First-principles data

HSE06 on r²SCAN geometries predicts that an In atom (bonded to 6 O; 3.94 Å from the defect) at an O vacancy holding one H (charge -1; as H on metal; the missing O was bonded to 4 In; nearest metals In at 2.0 Å, In at 2.2 Å, In at 2.3 Å, In at 2.4 Å and Zn at 3.3 Å) in amorphous In-Zn oxide (In:Zn = 5:1) (remark: such values missed their lab check, which had only other elements; a learned potential made the glass; it may ionize in a larger cell; metals trap two of the electrons, and in HSE06 such forms are almost never as stable as charge +1) has a ¹¹⁵In quadrupolar coupling constant C_Q of 204 MHz. LAK on r²SCAN geometries predicts that an In atom (bonded to 5 O; 3.48 Å from the defect) at interstitial H (charge +1; as a hydroxyl; nearest metals In at 2.7 Å, In at 2.7 Å, In at 2.8 Å, Ga at 3.1 Å and In at 3.5 Å) in amorphous In-Ga-O with In:Ga = 3:1 (remark: such values missed their lab check, which had only other elements; a learned potential made the glass) has a ¹¹⁵In quadrupolar coupling constant C_Q of -172 MHz. LAK on r²SCAN geometries gives an In atom (bonded to 4 O; 3.48 Å from the defect) at an O vacancy (charge 0; the missing O was bonded to 2 In and 2 Zn; nearest metals In at 1.5 Å, Zn at 2.0 Å, In at 2.5 Å, Zn at 2.5 Å and Zn at 3.3 Å) in amorphous In-Zn oxide (In:Zn = 1:5) (remark: such values missed their lab check, which had only other elements; a learned potential made the glass; includes a lasting rearrangement of the glass) a ¹¹⁵In quadrupolar coupling constant C_Q of -111 MHz. LAK on r²SCAN geometries predicts that an In atom (bonded to 5 O at 2.05 to 2.20 Å) in amorphous In-Ga-Zn oxide (In:Ga:Zn = 2:1:1) (defect-free, quenched sample 8) (remark: such values missed their lab check, which had only other elements; a learned potential made the glass; the sign means little, as η is near 1) has a ¹¹⁵In quadrupolar coupling constant C_Q of -281 MHz. DFT-r2SCAN predicts that an In atom (bonded to 6 O; 3.97 Å from the defect) at an O vacancy (charge +2; the missing O was bonded to 2 In and 2 Ga; nearest metals In at 2.1 Å, Ga at 2.2 Å, In at 2.2 Å, Ga at 2.5 Å and Ga at 3.7 Å) in amorphous In-Ga-O with In:Ga = 2:1 (remark: such values missed their lab check, which had only other elements; a learned potential made the glass) has a ¹¹⁵In quadrupolar coupling constant C_Q of -153 MHz and a ηQ of 0.83. r²SCAN with semicore states gives an In atom (bonded to 5 O at 2.10 to 2.28 Å) in amorphous multicomponent oxide with In, Ga and Zn cations in a mole ratio of 2:1:3 (defect-free, quenched sample 7) (remark: such values missed their lab check, which had only other elements; a learned potential made the glass) a ¹¹⁵In quadrupolar coupling constant C_Q of 210 MHz. LAK on r²SCAN geometries predicts that an In atom (bonded to 5 O; 3.46 Å from the defect) at an O vacancy holding one H (charge +1; as H on metal; the missing O was bonded to 1 In, 2 Ga and 1 Zn; nearest metals Ga at 1.8 Å, Zn at 2.2 Å, In at 2.4 Å, Ga at 3.1 Å and Zn at 3.5 Å) in amorphous multicomponent oxide with In, Ga and Zn cations in a mole ratio of 2:3:1 (remark: such values missed their lab check, which had only other elements; a learned potential made the glass; includes a lasting rearrangement of the glass; the sign means little, as η is near 1) has a ¹¹⁵In quadrupolar coupling constant C_Q of -119 MHz. DFT-r2SCAN predicts that an In atom (bonded to 5 O; to 6 O without the defect; 2.36 Å from the defect) at an O vacancy (charge 0; the missing O was bonded to 3 In and 1 Ga; nearest metals In at 1.9 Å, In at 2.1 Å, In at 2.4 Å, Ga at 2.4 Å and Ga at 3.7 Å) in amorphous multicomponent oxide with In, Ga and Zn cations in a mole ratio of 3:2:1 (remark: such values missed their lab check, which had only other elements; a learned potential made the glass; it may ionize in a larger cell) has a ¹¹⁵In quadrupolar coupling constant C_Q of 232 MHz and a ηQ of 0.36. HSE06 on r²SCAN geometries predicts that an In atom (bonded to 6 O; 3.85 Å from the defect) at an O vacancy with one H 3.3 Å away (charge -1; as H on metal; the missing O was bonded to 3 In; the metals nearest to the vacant site are In at 1.4 Å, In at 1.9 Å, In at 2.3 Å, In at 3.1 Å and In at 3.8 Å) in In2O3 with an amorphous structure (remark: such values missed their lab check, which had only other elements; a learned potential made the glass; metals trap two of the electrons, and in HSE06 such forms are almost never as stable as charge +1) has a ¹¹⁵In quadrupolar coupling constant C_Q of -304 MHz. LAK on r²SCAN geometries gives an In atom (bonded to 5 O at 2.07 to 2.28 Å) in amorphous multicomponent oxide with In, Ga and Zn cations in a mole ratio of 1:1:2 (defect-free, quenched sample 7) (remark: such values missed their lab check, which had only other elements; a learned potential made the glass) a ¹¹⁵In quadrupolar coupling constant C_Q of 278 MHz. HSE06 on r²SCAN geometries predicts that an In atom (with a share of the trapped electrons; neighbours O at 2.17, 2.18, 2.18 and 2.24 Å; nearest metal Ga at 3.09 Å; 1.96 Å from the defect) at an O vacancy (charge 0; the missing O was bonded to 3 In and 1 Ga; nearest metals Ga at 1.5 Å, In at 2.0 Å, In at 2.4 Å, In at 2.5 Å and Ga at 3.5 Å) in amorphous In-Ga-O with In:Ga = 1:1 (remark: such values missed their lab check, which had only other elements; a learned potential made the glass) has a ¹¹⁵In quadrupolar coupling constant C_Q of 334 MHz and a ηQ of 0.11. LAK on r²SCAN geometries predicts that an In atom (bonded to 5 O; 3.43 Å from the defect) at an O vacancy holding two H (charge 0; as two H on metals; the missing O was bonded to 2 In and 2 Zn; nearest metals In at 2.1 Å, Zn at 2.3 Å, In at 2.4 Å, Zn at 2.6 Å and Zn at 3.7 Å) in amorphous multicomponent oxide with In, Ga and Zn cations in a mole ratio of 5:1:3 (remark: such values missed their lab check, which had only other elements; a learned potential made the glass; the sign means little, as η is near 1) has a ¹¹⁵In quadrupolar coupling constant C_Q of -178 MHz. DFT-r2SCAN gives an In atom (bonded to 5 O; 3.87 Å from the defect) at interstitial H (charge +1; as a hydroxyl; nearest metals Ga at 2.4 Å, Zn at 2.5 Å, Ga at 3.1 Å, Ga at 3.2 Å and Ga at 3.3 Å) in amorphous multicomponent oxide with In, Ga and Zn cations in a mole ratio of 1:4:1 (remark: such values missed their lab check, which had only other elements; a learned potential made the glass; includes a lasting rearrangement of the glass) a ¹¹⁵In quadrupolar coupling constant C_Q of 252 MHz and a ηQ of 0.36. LAK on r²SCAN geometries gives an In atom (neighbours O at 2.07, 2.13, 2.20 and 2.21 Å; H at 1.83 Å; nearest metal Ga at 2.94 Å; 1.83 Å from the defect) at interstitial H (charge -1; as H on metal; nearest metals In at 1.8 Å, In at 2.0 Å, Zn at 2.4 Å, Zn at 2.7 Å and In at 3.2 Å) in amorphous multicomponent oxide with In, Ga and Zn cations in a mole ratio of 2:1:2 (remark: such values missed their lab check, which had only other elements; a learned potential made the glass; usually not the lowest form at this charge) a ¹¹⁵In quadrupolar coupling constant C_Q of -212 MHz and a ηQ of 0.56. HSE06 on r²SCAN geometries gives an In atom (bonded to 5 O; 3.69 Å from the defect) at an O vacancy with one H 4.0 Å away (charge -1; as H on metal; the missing O was bonded to 1 In, 1 Ga and 1 Zn; the metals nearest to the vacant site are Ga at 1.4 Å, In at 1.7 Å, Zn at 2.2 Å, Zn at 3.3 Å and In at 3.5 Å) in InGaZnO4 with an amorphous structure (remark: such values missed their lab check, which had only other elements; a learned potential made the glass; metals trap two of the electrons, and in HSE06 such forms are almost never as stable as charge +1) a ¹¹⁵In quadrupolar coupling constant C_Q of 284 MHz. HSE06 on r²SCAN geometries predicts that an In atom (with a share of the trapped electrons; neighbours O at 2.10, 2.16 and 2.24 Å; nearest metal Ga at 2.64 Å; 1.35 Å from the defect) at an O vacancy (charge 0; the missing O was bonded to 1 In and 2 Ga; nearest metals In at 1.4 Å, Ga at 1.5 Å, Ga at 2.5 Å, In at 3.4 Å and Ga at 3.6 Å) in amorphous In-Ga-O with In:Ga = 1:5 (remark: such values missed their lab check, which had only other elements; a learned potential made the glass) has a ¹¹⁵In quadrupolar coupling constant C_Q of 329 MHz and a ηQ of 0.82.